Simulation summary

Crystal, Space group, System, Functional, Result
Ag7 Cu1 Ga8 Mg16 Te32, "I-42m, #121", (211)-oriented surface, r2SCAN meta-GGA, surface energy per unit area 0.4 J/m2
LaBi3Te6, R3m, -, r2SCAN meta-GGA, elastic shear modulus 13 GPa; Young's modulus E 33 GPa
ordered NaI0.5Cl0.5, "R-3m, #166", -, r2SCAN meta-GGA, heat of formation -1.8 eV atom⁻¹
Ge4 Ta3 Zr2, "P21/c, #14", (100)-oriented surface, r2SCAN meta-GGA, surface energy per unit area 1.7 J/m2
MgFe(CO3)2, R-3, -, r2SCAN+rVV10, elastic shear modulus 59 GPa; Young's modulus E 152 GPa
Ca2 P2 Zn1, "Cmc21, #36", -, r2SCAN meta-GGA, heat of formation -1.2 eV atom⁻¹
Al5 Gd3 O12, "Ia-3d, #230", -, BEEF-vdW, largest atom-resolved magnetic moment 6.84 μB; saturation magnetic polarisation J_s 0.00 T; energy change from FM to the most stable non-FM ordering -1 meV per magnetic atom
Cu1 Ga2 Ru1, "Fm-3m, #225", -, r2SCAN meta-GGA, average volume per atom 13 Å³ per atom